Q: What does ωB97X-D3(BJ) give for gaseous La(NH2)(OEt)2⁺ (doublet, cation of: amidodiethoxolanthanum)?
A: The La partial atomic charge (Hirshfeld) is 1.17 e, the net Hirshfeld charge on the amido (NH2) group is 0.27 e, the per-ligand Hirshfeld charge of ethoxo is -0.22 e, the net Hirshfeld spin population at the La site is 0.03, the Hirshfeld spin on NH2 is 0.96 and the Hirshfeld spin population on each ethoxo ligand is 0.01.